DFT results

amorphous In-Ga-Zn oxide (In:Ga:Zn = 2:1:3), O atom (bonded to 2 In and 2 Zn at 1.98 to 2.21 Å) (the higher in coupling of 2 such), defect-free, quenched sample 2 | HSE06 on r2SCAN geometries (remark: such values missed their lab check; a learned potential made the glass) | electric quadrupole coupling constant C_Q of the O-17 nucleus -1.55 MHz
a-In-Ga-Zn-O (In:Ga:Zn = 1:1:2) containing an O_i defect, at a site where it rests at charge 0 as a peroxide ion, with O bonded to Ga at 2.13 Å, Zn at 2.16 Å, In at 2.22 Å, and O bonded to Ga at 1.91 Å, Zn at 2.10 Å, Zn at 2.11 Å | DFT (r2SCAN) (remark: a learned potential made the glass; not checked against measurements, and a related check on crystals missed; the RPA puts such levels lower in energy; one site in one model; includes a lasting rearrangement of the glass) | E_CBM - E(-2/0) 0.62 eV
freestanding ZrO2 membrane with (110) faces and 4 cation layers, derived from the polar oIII polymorph (Pca2_1), without surface passivation, polar axis along [001] | r2SCAN+rVV10 (remark: not checked against measurements) | mean cation Bader charge Q_B in cation layer 1 from the surface, averaged over the upper and lower faces 2.59 e | mean cation Bader charge Q_B in cation layer 2 from the surface, averaged over the upper and lower faces 2.66 e
charge-compensated Y/Gd co-doped polar orthorhombic ZrO2 (Pca2_1) with Y on 6.25% and Gd on 6.25% of cation sites and vacancies on 3.12% of O sites, zero external stress, random alloy modelled by one Zr28Y2Gd2O62 SQS | DFT (LDA) (remark: not checked against measurements; a more distorted form of the stress-free polar phase is lower) | average high-frequency dielectric constant ε_∞ 5.29
aluminum nitride (AlN) (space group P63mc), ordered alloy with calcium at a site fraction x = 1/8 on the aluminum sublattice, wurtzite structure, neutral Al7CaN8 cell of symmetry Cm, in tension along [0001], other stresses relaxed | DFT (r2SCAN) (remark: the cell distorts with no load, and only one orientation of that was followed) | elastic strain energy per atom under a tensile strain of 1% 1.0 meV atom⁻¹ | elastic strain energy per atom under a tensile strain of 2.5% 6.4 meV atom⁻¹ | elastic strain energy per atom under a tensile strain of 5% 25.4 meV atom⁻¹ | elastic strain energy per atom under a tensile strain of 7.5% 56.4 meV atom⁻¹ | elastic strain energy per atom under a tensile strain of 10% 97.9 meV atom⁻¹ | elastic strain energy per atom under a tensile strain of 11.7% 130.8 meV atom⁻¹
H-terminated 4H-SiC(0001), reaction Al(CH3)3(g) + H* → Al(CH3)2* + CH4(g) (exchange with a surface group; the two bonds swap partners) at a surface Si atom, lateral cell area of 0.98 nm² | transition-state theory on RPBE//r2SCAN+rVV10 (remark: not checked against measurements) | base-10 logarithm of the per-site rate (s⁻¹, per free site) of barrier crossing from the gas at 1 Torr and 1100 °C -7.9 | base-10 logarithm of the per-site rate (s⁻¹, per free site) of barrier crossing from the gas at 1 Torr and 1350 °C -6.6 | base-10 logarithm of the per-site rate (s⁻¹, per free site) of barrier crossing from the gas at 1 Torr and 1600 °C -5.6
zirconium nitride (ZrN) (space group Fm-3m), F diffusing interstitially, exposed to F2 at 1 bar, extrapolated from infinite dilution, ignoring compound formation | r2SCAN+rVV10 + harmonic transition-state theory on rescaled r2SCAN geometries and vibrations (remark: not checked against measurements) | log₁₀[Φ/(atoms m⁻¹ s⁻¹)] at 400 °C 6.2 | log₁₀[Φ/(atoms m⁻¹ s⁻¹)] at 800 °C 10.6
gas-phase dissociation HfCl2(OEt)⁺ → HfCl2 + OEt⁺ (rearranged) | ωB97M-V//ωB97X-D3(BJ) (remark: not checked against measurements) | D(0 K) 4.32 eV
free pair of neutral iridium and bismuth atoms, for the lowest state found, signed by the polarity of the bismuth end | scalar-relativistic r2SCAN | electric dipole moment at an internuclear distance of 1.6 Å 0.57 D | electric dipole moment at an internuclear distance of 1.8 Å 0.78 D | electric dipole moment at an internuclear distance of 2 Å 1.13 D | electric dipole moment at an internuclear distance of 2.2 Å 1.42 D | electric dipole moment at an internuclear distance of 2.4 Å 0.55 D
non-crystalline Ga2O3, O atom (neighbours Ga at 1.88 Å (which has 5 O), Ga at 1.91 Å (4 O), Ga at 1.94 Å (5 O); 2.38 Å from the defect) at interstitial H (charge 0; as unbonded H; nearest metals Ga at 2.6 Å, Ga at 2.9 Å, Ga at 2.9 Å, Ga at 2.9 Å and Ga at 3.0 Å) | DFT (r2SCAN) (remark: a learned potential made the glass; the structure isn't a minimum in HSE06; this form is never the stable one in HSE06) | ¹⁷O a_iso -24.6 MHz | oxygen-17 principal hyperfine parameter A of smallest magnitude -14.3 MHz | intermediate-magnitude principal component of the oxygen-17 hyperfine interaction -14.5 MHz | ¹⁷O hyperfine principal value (largest in magnitude) -44.9 MHz
wurtzite GaN (space group P63mc), N on Ga's site, charge -1, spin 1/2, about Cs symmetry, nucleus: Ga with 4 N at 1.85 to 1.97 Å, 3.65 Å from the atom with the most spin, mean of 2 alike | r2SCAN on HSE06 geometries | ⁶⁹Ga quadrupolar coupling constant C_Q -27.7 MHz | net spin within the atom's Voronoi cell 0.000 electrons
bare W(110) slab, reaction [S]* + Hf(NO3)4 → NO3* + [S]Hf(NO3)3* at a full inhibitor layer of butanethiol (bound by BuSH → C4H9* + S* + ½ H2; 2.7 per nm²), less one molecule per cell,, 1.48 nm² surface unit cell, gas-phase pressure of 10 Pa | transition-state theory on r2SCAN+rVV10 (remark: not checked against measurements; an upper limit; other bonds change too; with estimated vibrations) | log₁₀ of the net reaction rate per surface site (s⁻¹) at 150 °C, side reactions ignored 4.1 | log₁₀ of the net reaction rate per surface site (s⁻¹) at 250 °C, side reactions ignored 4.0 | log₁₀ of the net reaction rate per surface site (s⁻¹) at 350 °C, side reactions ignored 4.0
indium nitride (InN) | HSE06 (partly with r2SCAN force constants) + 3- and 4-phonon and isotope scattering (remark: not checked against measurements) | mode-averaged phonon scattering rate at 300 K for a frequency of 0.5 THz 1.3 ns⁻¹ | mode-averaged phonon scattering rate at 300 K for a frequency of 1 THz 2.5 ns⁻¹ | mode-averaged phonon scattering rate at 300 K for a frequency of 1.5 THz 4.7 ns⁻¹ | mode-averaged phonon scattering rate at 300 K for a frequency of 2 THz 9.5 ns⁻¹ | mode-averaged phonon scattering rate at 300 K for a frequency of 3 THz 38 ns⁻¹ | mode-averaged phonon scattering rate at 300 K for a frequency of 4 THz 25 ns⁻¹
dissociation of gaseous HSCH2CH2SH⁺ into HSCH2CH2S and H⁺, parent molecule: 1,2-ethanedithiol | ωB97M-V//ωB97X-D3(BJ) (remark: not checked against measurements) | D(0 K) 8.59 eV
F interstitial in an amorphous HfO2 stack sandwiched between TiN(001) electrodes, with 5.2 more O atoms per nm², at a depth of 2.3 Å into the electrode from interface 1, 8.6×10¹³ cm⁻² | DFT (r2SCAN) (remark: one site in one model; the defect moves or rebonds away from this site; only metastable here; includes a wider rearrangement of the stack; another form of the defect shifts it differently; only its sign was checked against measurements) | electron barrier shift (positive for an increase in effective work function) -0.19 eV
interstitial oxygen in amorphous indium gallium oxide (In:Ga = 2:1), site whose q = 0 optimized structure is a peroxide, cation distances 2.26 and 2.35 Å (both In) for one O, 1.93 Å (Ga), 2.21 Å (In) and 2.40 Å (In) for the other | hybrid DFT (HSE06) (remark: a learned potential made the glass; not checked against measurements, and a related check on crystals missed; a single hole may be bound too weakly; one site in one model; includes a lasting rearrangement of the glass) | correlation energy U including structural relaxation -0.28 eV
gas-phase dissociation SiH(NEt2)2 → SiH(NEt2) + NEt2 | ωB97M-V//ωB97X-D3(BJ) (remark: not checked against measurements) | bond dissociation energy at 0 K 2.04 eV
a free-standing (001) film of 6 cation layers cut from non-polar orthorhombic (Pbcn) HfO2, indexed on a 4.9 × 5.7 × 5.2 Å cell, bare | one-shot HSE06 on r2SCAN+rVV10 orbitals and geometries (remark: not checked against measurements; the k-mesh can miss a band edge) | electron affinity from the bulk CBM, averaged over both surfaces 1.83 eV
an isolated pair of neutral Ba and Lu atoms, lowest electronic state found, the interaction energy over the bare nuclei's repulsion | scalar-relativistic r2SCAN (remark: not checked against measurements) | interatomic screening function at 2.6 Å separation -1.23e-05 | interatomic screening function at 2.8 Å separation -3.48e-05
gas-phase dissociative ionization e⁻ + Zr(CF3)(OMe)3 → Zr(OMe)3⁺ + CF3 + 2 e⁻ | ωB97M-V//ωB97X-D3(BJ) (remark: not checked against measurements) | thermochemical threshold E_th(0 K) 9.21 eV
rhombohedral Sb2Te3 (space group R-3m), Ta on Sb's site | DD-RSH-CAM | minimum Ta–Te interatomic distance in charge state +2 2.79 angstrom | Ta off-site displacement, q = +2 0.22 angstrom | minimum Ta–Te interatomic distance in charge state +1 2.80 angstrom | Ta off-site displacement, q = +1 0.20 angstrom
Br loss from CH3Br* to give CH3* and Br* on Si-terminated C49-TiSi2(021) (a axis shortest, b axis longest) | RPBE//rev-vdW-DF2 | apparent activation barrier, referenced to the gas-phase reactant 0.84 eV
one Ag dopant at a first-layer Rh lattice site of the Rh(110) slab | rev-vdW-DF2 | height of Ag relative to the top atomic plane of the clean surface 0.34 angstrom | off-center displacement of Ag 0.34 angstrom | Ag–Rh NN distance 2.77 angstrom | partial charge on Ag from Bader analysis 0.03 e | greatest distance moved by a host atom 0.06 angstrom
barium monogermanide (BaGe) (space group Cmcm), geometry optimized at the r²SCAN level, axis convention c < a < b | LAK | ballistic conductance per unit area across the (111) plane 0.0931 ×10¹⁵ S/m²
adsorbed cyclo-CCH(O)CH2CH2CCHCH2CH on the (0001) surface of ruthenium | rev-vdW-DF2 | d_min(O–Ru), adsorbate O to surface Ru 1.96 angstrom | d_min(C–Ru), adsorbate C to surface Ru 2.09 angstrom | length of the O–C bond in the adsorbed state 1.42 angstrom | longest carbon-carbon bond length in the adsorbate 1.54 angstrom
gaseous HfCp2F2, name: bis(cyclopentadienyl)difluorohafnium | ωB97M-V//ωB97X-D3(BJ) (remark: not checked against measurements; more diffuse functions might bind the anion more; the ion is at best metastable; a dipole-bound anion wouldn't show in this basis) | adiabatic electron affinity E_ea -0.27 eV
amorphous In-Ga-Zn oxide (In:Ga:Zn = 3:1:2), Zn atom (bonded to 4 O; 3.86 Å from the defect) at an O vacancy (charge +2; the missing O was bonded to 1 In, 1 Ga and 2 Zn; nearest metals Ga at 1.9 Å, In at 2.4 Å, Zn at 2.4 Å, Zn at 2.9 Å and Zn at 3.0 Å) | HSE06 on r2SCAN geometries (remark: such values missed their lab check; a learned potential made the glass; includes a lasting rearrangement of the glass; the sign means little, as η is near 1) | zinc-67 quadrupolar coupling C_Q -22.2 MHz
free pair of neutral helium and titanium atoms, in the lowest electronic state located | scalar-relativistic r2SCAN | HOMO level at 0.6 Å separation -4.34 eV | HOMO level at 0.7 Å separation -4.33 eV | HOMO level at 0.8 Å separation -4.23 eV | HOMO level at 0.9 Å separation -4.12 eV | HOMO level at 1 Å separation -4.02 eV | HOMO level at 1.1 Å separation -2.52 eV
amorphous ternary oxide containing indium and gallium in a mole ratio of 1 to 1, In atom (with a share of the trapped electrons; neighbours O at 2.09, 2.13, 2.19 and 2.26 Å; nearest metal Ga at 3.01 Å; 1.82 Å from the defect) at an O vacancy (charge 0; the missing O was bonded to 3 In and 1 Ga; nearest metals Ga at 1.8 Å, In at 1.8 Å, In at 2.2 Å, In at 2.5 Å and Ga at 3.3 Å) | DFT (r2SCAN) (remark: such values missed their lab check, which had only other elements; a learned potential made the glass) | ¹¹⁵In quadrupolar coupling constant C_Q 164 MHz | asymmetry parameter of the nuclear quadrupole interaction 0.36
N on O's site with added H near the interface of amorphous Al2O3 on amorphous InGaZnO4, 2.7 Å into the amorphous InGaZnO4 from interface 2 | HISS (remark: one site in one model; not checked against measurements) | H binding energy at fixed charge state q = 0 (free-atom reference, positive = bound) 4.68 eV
β-molybdenum disilicide, Cr interstitial (Cr_i), under the most favourable growth conditions for the dopant, Δμ_Cr = -0.08 eV relative to the elemental phase | r2SCAN with HSE06 band edges (remark: an unsure finite-size correction; a lower state may be missing; not checked against measurements) | E_f(q = +2, E_F = E_VBM) 6.18 eV | E_f(q = +1, E_F = E_VBM) 6.26 eV | E_f(q = 0, E_F = E_VBM) 6.45 eV | E_f(q = -1, E_F = E_VBM) 6.74 eV | E_f(q = -2, E_F = E_VBM) 7.05 eV | E_f(q = -4, E_F = E_VBM) 8.48 eV
clean (110) surface of InP, Cl atom (bonded to P of the surface) of reacted Cl2 (split into Cl (on In) and Cl (on P)), adsorbed at a surface density of 0.68 × 10¹⁴ per cm² | PBEsol ΔSCF on r2SCAN+rVV10 geometries (remark: not checked against measurements; other products may be lower) | Cl 2p3/2 CLS vs. Cl-bonded Cl in gas-phase Cl2 -3.69 eV